Q: What does r²SCAN with HSE06 band edges give for an O vacancy defect in orthorhombic MgSeO<sub>4</sub> (Pnma) (Wyckoff 4c, x = 0.12, y = 0.25, z = 0.79, at equilibrium with the competing phases the host would decompose into) (remark: further charges may be stable)?
A: The energy of formation for net charge +2 with the electron chemical potential at the VBM is -1.56 eV, the energy of formation for net charge +1 with the electron chemical potential at the VBM is -0.80 eV and the energy of formation for net charge 0 with the electron chemical potential at the VBM is 0.78 eV.

Q: What does r²SCAN with HSE06 band edges give for a F interstitial in cubic K<sub>2</sub>LiGaF<sub>6</sub> (Fm-3m) (under the most favorable growth conditions for the defect)?
A: The energy of formation for net charge +1 with the electron chemical potential at the VBM is 0.94 eV.

Q: What does r²SCAN with HSE06 band edges give for a La atom occupying a Ba lattice site in cubic NaBa<sub>4</sub>Sb<sub>3</sub>O<sub>12</sub> (Im-3m) (under the most favorable growth conditions for the defect) (remark: further charges may be stable)?
A: The energy of formation for net charge +1 with the electron chemical potential at the VBM is -2.21 eV and the energy of formation for net charge 0 with the electron chemical potential at the VBM is 1.37 eV.

Q: What does r²SCAN with HSE06 band edges give for antisite Si on the Hf sublattice in BaHfSi₃O₉ (P6̄c2) (Δμ at the growth limit of lowest defect ΔHf)?
A: The energy of formation for net charge +1 with the electron chemical potential at the VBM is -0.09 eV, the energy of formation for net charge 0 with the electron chemical potential at the VBM is 1.05 eV and the energy of formation for net charge -2 with the electron chemical potential at the VBM is 14.74 eV.

Task: estimate the r²SCAN with HSE06 band edges result for a Cl atom occupying an O lattice site in monoclinic GeTa<sub>2</sub>O<sub>6</sub> (Cc) (4a site, fractional coordinates 0.42, 0.42, 0.08, growth limit where the defect forms most readily).
Answer: energy of formation for net charge +1 with the electron chemical potential at the VBM -0.10 eV

Q: What does r²SCAN with HSE06 band edges give for a Gd atom occupying a Ca lattice site in orthorhombic CaP<sub>4</sub>O<sub>11</sub> (Cmce) (under the most favorable growth conditions for the defect) (remark: further charges may be stable)?
A: The energy of formation for net charge +1 with the electron chemical potential at the VBM is -3.08 eV.

Task: estimate the r²SCAN+rVV10 with HSE06 band edges result for a Se atom occupying a Br lattice site in tetragonal WOBr<sub>4</sub> (I4) (Δμ from equilibrium with the host's decomposition products).
Answer: energy of formation for net charge +2 with the electron chemical potential at the VBM -0.15 eV

Task: estimate the r²SCAN with HSE06 band edges result for Rb on the Li site in triclinic Rb<sub>2</sub>Li<sub>2</sub>SiO<sub>4</sub> (P-1) (Wyckoff 2i, x = 0.2, y = 0.59, z = 0.42, growth conditions giving the defect its lowest formation energy).
Answer: energy of formation for net charge +1 with the electron chemical potential at the VBM 0.67 eV and energy of formation for net charge 0 with the electron chemical potential at the VBM 1.92 eV

Task: estimate the r²SCAN with HSE06 band edges result for a Pb atom occupying a Bi lattice site in monoclinic Bi<sub>2</sub>Si<sub>2</sub>O<sub>7</sub> (C2/m) (under the most favorable growth conditions for the defect).
Answer: energy of formation for net charge +1 with the electron chemical potential at the VBM -0.22 eV

Task: estimate the r²SCAN with HSE06 band edges result for a W atom occupying a Sb lattice site in trigonal BaSb<sub>2</sub>O<sub>6</sub> (P-31m) (under the most favorable growth conditions for the defect).
Answer: energy of formation for net charge +1 with the electron chemical potential at the VBM -2.46 eV, energy of formation for net charge 0 with the electron chemical potential at the VBM 1.30 eV and energy of formation for net charge -1 with the electron chemical potential at the VBM 6.15 eV

Task: estimate the r²SCAN with HSE06 band edges result for a N atom occupying an O lattice site in monoclinic K<sub>2</sub>ZrGe<sub>2</sub>O<sub>7</sub> (C2/c) (4e site at (0, 0.14, 0.25), most favorable growth conditions for the defect).
Answer: energy of formation for net charge +2 with the electron chemical potential at the VBM -0.16 eV

Q: What does r²SCAN with HSE06 band edges give for a Nb atom occupying a Ti lattice site in orthorhombic TiSn<sub>3</sub>O<sub>8</sub> (Immm) (under the most favorable growth conditions for the defect) (remark: further charges may be stable)?
A: The energy of formation for net charge +1 with the electron chemical potential at the VBM is -2.83 eV and the energy of formation for net charge 0 with the electron chemical potential at the VBM is 0.22 eV.

Task: estimate the r²SCAN with HSE06 band edges result for a Cl atom occupying an O lattice site in cubic Sc<sub>3</sub>Ga<sub>5</sub>O<sub>12</sub> (Ia-3d) (under the most favorable growth conditions for the defect) (remark: further charges may be stable).
Answer: energy of formation for net charge +1 with the electron chemical potential at the VBM -1.17 eV

Task: estimate the r²SCAN with HSE06 band edges result for a Ca interstitial in monoclinic ordered Sr<sub>0.2</sub>Ca<sub>0.8</sub>O (C2/m) (under the most favorable growth conditions for the defect).
Answer: energy of formation for net charge +2 with the electron chemical potential at the VBM -1.99 eV

Task: estimate the r²SCAN with HSE06 band edges result for a F atom occupying an O lattice site in rhombohedral BaBiO<sub>3</sub> (under the most favorable growth conditions for the defect) (remark: further charges may be stable).
Answer: energy of formation for net charge +1 with the electron chemical potential at the VBM 0.30 eV

Q: What does r²SCAN with HSE06 band edges give for In on the N site in zinc-blende InN (Δμ from equilibrium with the host's decomposition products) (remark: further charges may be stable)?
A: The energy of formation for net charge +4 with the electron chemical potential at the VBM is 0.74 eV, the energy of formation for net charge +3 with the electron chemical potential at the VBM is 1.12 eV and the energy of formation for net charge +2 with the electron chemical potential at the VBM is 1.54 eV.